According to HSE06, with r2SCAN's spin-orbit correction, In3As2P in No. 44 (wavelength: 850, thickness: 1500, diameter: 30, bias: 3, gap: HSE06, bands: hse06) has a calculated photodiode band gap of 0.65 eV. At the HSE06, with r2SCAN's spin-orbit correction level, ullmannite-type IrSbS (wavelength: 355, thickness: 2000, diameter: 80, bias: 5, gap: HSE06, bands: semilocal) shows a calculated photodiode band gap of 2.08 eV. According to HSE06, without spin-orbit coupling, SiS2 in I41/a (wavelength: 248, thickness: 2000, diameter: 50, bias: 3, gap: HSE06, bands: semilocal) has a calculated photodiode band gap of 4.33 eV. At the G0W0 from r2SCAN, with r2SCAN's spin-orbit correction level, Bi6Mg5CaBa3 in No. 157 (wavelength: 980, thickness: 1000, diameter: 20, bias: 1, gap: G0W0, bands: hse06) shows a calculated photodiode band gap of 0.89 eV.